HSE06 gives ordered Ba0.5Ca1.5SnSb2 [C2, #5] (remark: doubtful: it includes the strain energy of another functional's geometry) an energy of mixing from Ba2SnSb2 and Ca2SnSb2 in the Immm structure of 24.59 meV/atom.
mBEEF gives a (100)-oriented surface of LaNiGe [P4/nmm, #129] (8.4 Å slab) a density of states within about 0.2 eV of the Fermi level of 0.741 states/eV per atom.
HSE06 predicts that a (110)-oriented surface of BaZnOS [Pca21, #29] (10.2 Å slab) has an ionization potential of 4.82 eV.
EAM (force field) predicts that CoNiCu2 [R3m] has a shear modulus (Hill average) of 63.98 GPa, a Young's modulus (Hill average) of 166.7 GPa, an elastic constant C11 of 255.1 GPa, an elastic constant C12 of 99.82 GPa, an elastic constant C13 of 74.37 GPa and an elastic constant C33 of 262.9 GPa.
N12 gives Ta2Co3Ni3Al4 [I4/mmm, #139] a volume of 12.2 Å³/atom.
r2SCAN+rVV10 predicts that Ca2MnI6 [R-3, #148] has a volume of 37.9 Å³/atom.
r2SCAN gives In_Hg in ordered Cd0.75Hg0.25S0.5Se0.5 [R3m, #160] (1 out of 4) (remark: doubtful) a substitution energy of -0.58 eV.
r2SCAN gives In substituting for Cu in L12 AuCu3 [Pm-3m] (1 in 24) a lattice constant a of 3.764 Å, a mean distance from the doped site to its 12 nearest neighbours of 2.739 Å and a change in volume per atom of 2.192 %.